DFT results

tetragonal CrRhPd6 (P4/mmm), -3% (110) biaxial strain, out-of-plane dimension fixed | r²SCAN (remark: doubtful) | magnetic moment 0.00 μB per atom
tetragonal AgLiMnAsTe4 (I-4) | BEEF-vdW | magnetic moment 0.50 μB per atom
hexagonal Fe2InN (P63/mmc) | LDA | magnetic moment 0.38 μB per atom
tetragonal CaFeSb2 (P4/nmm) | LDA | magnetic moment 0.00 μB per atom